Computed values

Task: estimate the r²SCAN+rVV10 shifted to the HSE06 gap result for Tl2MnZr2Te6 in C2/m.
Answer: n∞ 3.73, optical dielectric constant 13.9, n at 589 nm 3.74, long-wavelength birefringence 0.283, birefringence (λ = 589 nm) 0.404 and photon energy at which the direct absorption coefficient reaches 1 μm⁻¹ 1.05 eV

Task: estimate the r2SCAN result for SbTaV2 in #131.
Answer: formation energy -0.17 eV atom⁻¹

Task: estimate the r²SCAN+SOC result for Cs2PbTa2O7 in Imm2.
Answer: r2SCAN gap with SOC 3.22 eV

Q: What does r2SCAN give for AlCuHfPd in #187?
A: The cell volume per atom is 16.0 A^3/atom.

Q: What does r²SCAN+rVV10 give for C16H13NO3S in #2?
A: The occupation n_2p per C atom is 2.8, the centre of gravity of the occupied C 2p states with respect to the top of the valence band is -4.57 eV, the occupation n_1s per H atom is 0.7, the centre of gravity of the occupied H 1s states with respect to the top of the valence band is -5.40 eV, the occupation n_2p per O atom is 4.7 and the centre of gravity of the occupied O 2p states with respect to the top of the valence band is -3.96 eV.

Task: estimate the r²SCAN+rVV10 result for CaCl8Ge3 in #8.
Answer: closest Ge–Cl contact distance 2.26 angstrom and closest Ca–Cl contact distance 2.68 angstrom

As measured, CaO3Ti (perovskite, Pnma) has a bulk modulus of 177 GPa (adiabatic).
Task: estimate the r2SCAN result for cubic CaO3Ti.
Answer: band gap pressure coefficient 10.9 meV/GPa, computed band-gap deformation potential dE_g/d ln V -2.13 eV, computed derivative of the smallest direct gap with respect to ln V -1.58 eV and bulk modulus −V(∂P/∂V) 195 GPa

Task: estimate the r2SCAN result for La6O12Ta in #148.
Answer: abs(CQ) for Ta 1664 MHz and Ta NQR frequency ν_NQR (highest line) 357 MHz

Task: estimate the r²SCAN+U result for F6NiSrZn in #163.
Answer: depth of the opposite-spin VBM below the overall VBM 0.08 eV and opposite-spin CBM relative to the overall CBM 0.08 eV

Q: What does r2SCAN give for elpasolite F6GaNaRb2?
A: The energy above hull (E_hull) is 0.0 meV/atom, the atomization energy per atom is 4.16 eV atom⁻¹ and the mass per unit volume is 4.27 g/cm3.

Task: estimate the r²SCAN+rVV10 result for CuInPoSe in #24.
Answer: normalized first moment of the occupied Po 6p projected density of states about EF -3.01 eV, occupation n_4p per Se atom 4.7 and normalized first moment of the occupied Se 4p projected density of states about EF -3.87 eV

Task: estimate the r2SCAN result for Ba5Sr2Ag in Pbam.
Answer: occupation n_5p per Ba atom 6.0, normalized first moment of the occupied Ba 5p projected density of states about EF -14.64 eV, occupation n_4d per Ag atom 9.9 and normalized first moment of the occupied Ag 4d projected density of states about EF -4.67 eV